DFT results

## orthorhombic PtSi, Zn on the Pt site, 25% Zn
DFT-PBE results
DOS within ~0.4 eV of EF: 0.298 states/eV per atom

## W3TaSe8 [P-6m2], neutral W-site vacancy (site 1 of 2), 36-atom cell
PBE+D3(BJ) results
DOS within ~0.4 eV of EF: 0.442 states/eV per atom

## Co2LiO4 [P2/m]
DFT (r2SCAN) results
remark: doubtful
DOS within ~0.4 eV of EF: 0.320 states/eV per atom
degree of spin polarisation around EF: -81.70 %

## RuSrO3 [Imma], Cl on the O site (4-fold site), 16.7% Cl
SCAN results
DOS within ~0.4 eV of EF: 0.731 states/eV per atom
total magnetic moment per cell: 0.000 Bohr magnetons
highest spin moment of any atom: 0.000 Bohr magnetons

## WTaS4 [Pmma]
r²SCAN+SOC results
DOS within ~0.4 eV of EF: 0.365 states/eV per atom

## ThCr2Si2-type Ru2BaAs2, P on the As site, 1 in 10
DFT-PBE results
DOS within ~0.4 eV of EF: 0.406 states/eV per atom

## Pt2MoSi3 [Pmc2_1]
DFT-PBEsol results
DOS within ~0.4 eV of EF: 0.212 states/eV per atom

## CaPd5 [P6/mmm], Sr substituting for Ca, under +1.6% of biaxial strain in the (0001) plane, 1 in 6
DFT (r2SCAN) results
DOS within ~0.4 eV of EF: 0.781 states/eV per atom

## NbTa3C4 [P-6m2], neutral Nb-site vacancy, 32-atom cell
DFT (r2SCAN) results
DOS within ~0.4 eV of EF: 0.287 states/eV per atom

## Ti2AlN [Cmcm], neutral Al vacancy, under -0.5% of biaxial strain in the (10-10) plane (on the ordered crystal's own axes), 32-atom cell
DFT-PBEsol results
DOS within ~0.4 eV of EF: 0.542 states/eV per atom

## PbTaS2 [P6_3/mmc]
r²SCAN+rVV10 results
remark: doubtful
DOS within ~0.4 eV of EF: 0.339 states/eV per atom

## TiHf3N4 [Cm]
optB88-vdW results
DOS within ~0.4 eV of EF: 0.295 states/eV per atom

## HfZr3CN3 [P3m1], O substituting for N (next to 1 C, 3 Hf, 1 N and 3 Zr), 16.7% O
DFT-PBEsol results
DOS within ~0.4 eV of EF: 0.259 states/eV per atom

## HfTiSi2 [Pmc21], Ta substituting for Ti, 25% Ta
DFT (r2SCAN) results
remark: doubtful: the average over energy may be far from the value at the Fermi level itself, and can even change the other way
DOS within ~0.4 eV of EF: 0.340 states/eV per atom

## NiCo3Si8 [Pmmm], Cu on the Co site (site 1 of 2), 1 in 6
DFT-PBEsol results
DOS within ~0.4 eV of EF: 0.201 states/eV per atom

## AlVC2 [P3m1], Zn substituting for Al (4-fold site), under +2% of biaxial strain in the (0001) plane (on the ordered crystal's own axes), 12.5% Zn
DFT-PBE results
DOS within ~0.4 eV of EF: 0.350 states/eV per atom